Ge3Te2Se in No. 156 was studied in r2SCAN+rVV10, where its rms vibrational amplitude of germanium in the c direction at 298 K equals 0.108 angstrom, its rms displacement of Ge perpendicular to c at 298 K equals 0.113 angstrom, its rms vibrational amplitude of tellurium in the c direction at 298 K equals 0.104 angstrom, its rms displacement of Te perpendicular to c at 298 K equals 0.091 angstrom, its rms vibrational amplitude of selenium in the c direction at 298 K equals 0.106 angstrom and its rms displacement of Se perpendicular to c at 298 K equals 0.101 angstrom.

Within r2SCAN+rVV10 with HSE06 band edges, the B_{Mo} defect in 2H-molybdenum(IV) sulfide (optimal growth conditions for forming the defect) is found to have a formation energy at the VBM for charge state -1 of 4.15 eV.

Within r2SCAN, TiTaPt2 in No. 65 is found to have a zz component of the Pt electric-field-gradient tensor in its principal axis system of -14.8 ×10²¹ V/m² and a Pt quadrupolar asymmetry parameter ηQ of 0.07.

Within HSE06, p-type carriers in Y4Si2O7S3 in No. 141 is found to have a thermoelectric power at 900 K and a carrier density of 1e+21 cm⁻³ of 152 uV/K.

Within r2SCAN with spin–orbit coupling, LaFeRhGe2 in I-4m2 is found to have a Fe orbital magnetic moment (spin quantization axis along [110]) of 0.086 μ_B and a Rh orbital magnetic moment (spin quantization axis along [110]) of 0.019 μ_B.

Hf2RhAu in P4/mmm was studied in r2SCAN, where its zz component of the Hf electric-field-gradient tensor in its principal axis system equals 0.88 ×10²¹ V/m², its modulus of the hafnium nuclear quadrupole coupling e²Qq/h equals 71.8 MHz, its Hf NQR frequency ν_NQR (highest line) equals 15.4 MHz and its zz component of the Rh electric-field-gradient tensor in its principal axis system equals -0.42 ×10²¹ V/m².

Cs6InS4 in No. 186 was studied in r2SCAN+rVV10, where its In–S nearest-neighbor distance equals 2.50 angstrom and its Cs–S nearest-neighbor distance equals 3.50 angstrom.

MnGaB in No. 65 was studied in r2SCAN with spin–orbit coupling, where its magnetic anisotropy constant K equals 0.37 MJ/m³ and its magnetocrystalline anisotropy (MCA) equals 0.082 meV per magnetic atom.

Within r2SCAN, K4IrO5 in No. 79 is found to have a zz component of the Ir electric-field-gradient tensor in its principal axis system of 60.7 ×10²¹ V/m² and an Ir quadrupolar asymmetry parameter ηQ of 0.00.

Within r2SCAN, Os-189 Moessbauer spectrometry of LuNiOsSi2 in No. 119 is found to have an isomer shift δ at the Os site referred to the iridium-189 source of -0.19 mm/s, an electric quadrupole interaction parameter eQV_zz for osmium of -5.05 mm/s, a zz component of the Os electric-field-gradient tensor in its principal axis system of -7.09 ×10²¹ V/m² and an Os quadrupolar asymmetry parameter ηQ of 0.00.

Within r2SCAN+U, CaNi2(O2)(PO4)2 in Fddd is found to have a mean Ca Bader volume of 11.9 Å³, a mean Ni Bader volume of 8.8 Å³, a mean P Bader volume of 2.7 Å³ and a mean O Bader volume of 12.9 Å³.

Within r2SCAN+rVV10 shifted to the HSE06 gap, CsAuI2Cl in No. 139 is found to have a direct contribution to the absorption coefficient at 589 nm of 35 per μm.

Within GW (G0W0@HSE06), AuAsO3 in No. 12 is found to have a calculated electronic band gap of 1.26 eV.

Na3Hg2IrO6 in No. 12 was studied in r2SCAN, where its modulus of the iridium nuclear quadrupole coupling e²Qq/h equals 205 MHz and its Ir NQR frequency ν_NQR (highest line) equals 103 MHz.

strontium tantalum oxynitride in No. 46 was studied in r2SCAN shifted to the HSE06 gap, where its direct contribution to the absorption coefficient at 589 nm equals 6.5 per μm.

Within r2SCAN+rVV10 with HSE06 band edges, Fm-3m PbSe(110) on P-4m2 Si3Ge(112) [diamond structure (110)] (remark: this method missed its lab check) is found to have a valence-band offset (PbSe minus Si3Ge) of -0.16 eV and a conduction-band offset (PbSe minus Si3Ge) of -0.83 eV.